Simulation summary

| crystal | symmetry | method | remark | ΔH_mix from the Im-3m end members Cr and Mo [meV per atom] |
|---|---|---|---|---|
| CrMo | Pm-3m | AM05 | doubtful: it includes the strain energy of another functional's geometry | 60.92 |